When a (11-20) slab of trigonal TiCoNi2Al2 (P3m1, no. 156) (slab thickness = 4.1 Å) is calculated with PBE, the E_surf is 1.78 J/m^2.